Calculations on rhombohedral Cd2SeTe3Zn2 (R3m, No. 160) with Stillinger-Weber (force field) (remark: doubtful: the cell and its end members may not have kept one structure) yield an enthalpy of mixing ΔH_mix from the R3m end members CdZnTe2 and CdZnSe2 of 40.89 meV per atom.